First-principles data

Calculations on LaScRhSi₂ in I-4m2, #119 with DFT-HSE06 (remark: doubtful: it includes the strain energy of another functional's geometry) yield a ΔHf of -1.04 eV per atom.
Calculations on the neutral Fr vacancy in FrPbF₃ in R3c, #161 (30-atom supercell) with DFT-HSE06 (remark: doubtful) yield a cell spin magnetic moment of 0.500 Bohr magnetons and a maximum spin magnetic moment on a single atom of 0.086 Bohr magnetons.